formula  space group  case  method  remark  result
intermetallic Hf5Mo4Fe  P4/mmm, No. 123  -  MS-PBEl  doubtful: it includes the strain energy of another functional's geometry  formation enthalpy -0.03 eV/atom
ordered Ge0.875Si0.125  P-4m2, No. 115  -  r²SCAN  -  calculated direct band gap 0.743 eV
intermetallic Fe2PtAu3Ir2  Pmmm, No. 47  (010) plane strained biaxially by +0.8%  MACE-MPA-0 (machine-learned potential)  -  average volume per atom 15.5 A^3/atom
Ni3Fe2Co  Amm2  -  PET-OMat-S (machine-learned potential)  -  modulus of rigidity (Hill average) 73.78 GPa; Hill Young's modulus E_H 189.5 GPa; ν_VRH 0.284; longitudinal sound speed in the polycrystalline material 5.311 km/s; aggregate shear-wave velocity V_S 2.916 km/s; Debye temperature from elastic constants 434.4 K
Hf2Ni3Si4  P-3m1  -  MACE-MPA-0 (machine-learned potential)  -  bulk elastic modulus 140 GPa
lead tin sulfide (Pb3SnS4)  Pmn21, No. 31  -  HSE  -  calculated direct band gap 1.429 eV
C4Cl3CoO4Ge  R3  -  DD-RSH-CAM  -  calculated band gap 7.34 eV
lanthanum cerium copper silicide (LaCeCu2Si2)  P-6m2, No. 187  -  HSE12s  -  density of electronic states g(E) within roughly 0.4 eV on either side of the Fermi level 0.340 states/eV per atom; spin polarisation in the vicinity of the Fermi level 7.91 %; largest local spin magnetic moment μ_spin 0.991 μB